Calculated properties

Crystal; System; Theory; Remark; log₁₀ of the equilibrium fractional surface coverage of the undissociated molecule at 250 °C, reactions excluded
dried a-SiO2 with strained, exposed Si sites and 1.4 free OH/nm²; B2H6 adsorbed, 1.45 nm² cell, gas at 10 Pa; transition-state theory on optB88-vdW//r²SCAN+rVV10; "not checked against measurements; one patch of a glass that a learned potential made; the slab has a lower form"; -5.7